Computed values

* VPtGa (Cmmm): DFT (r2SCAN) ħω_p 4.66 eV, square root of the mean-square Fermi velocity 5.24 ×10⁵ m/s, ρ_0λ product 13.7 ×10⁻¹⁶ Ω m², ħω_p,min 3.15 eV, largest principal plasma frequency 5.43 eV, ρ × λ (best axis) 11.0 ×10⁻¹⁶ Ω m²
* TcSbO2F8 (P2_1/c): r²SCAN+rVV10 principal EFG component V_zz at the Tc site -11.4 ×10²¹ V/m², (V_xx − V_yy)/V_zz at the Tc site 0.84, Tc quadrupolar coupling constant C_Q (absolute value) 35.5 MHz, Tc NQR frequency ν_NQR (highest line) 5.56 MHz, principal EFG component V_zz at the Sb site 18.8 ×10²¹ V/m², (V_xx − V_yy)/V_zz at the Sb site 0.03